Computed values

Calculations on Zr4FeRu3 (space group P4/mmm) with DFT-r2SCAN yield a states at the Fermi level per eV per atom of its element (Zr 4d) of 0.29, a states at the Fermi level per eV per atom of its element (Fe 3d) of 0.35 and a states at the Fermi level per eV per atom of its element (Ru 4d) of 0.22.
Calculations on LaRhPdSn2 (space group P21/m) with DFT-r2SCAN yield a states at the Fermi level per eV per atom of its element (La 5d) of 0.77, a states at the Fermi level per eV per atom of its element (La 4f) of 0.090, a states at the Fermi level per eV per atom of its element (Rh 4d) of 0.48, a states at the Fermi level per eV per atom of its element (Pd 4d) of 0.26, a states at the Fermi level per eV per atom of its element (Sn 5s) of 0.045 and a states at the Fermi level per eV per atom of its element (Sn 5p) of 0.47.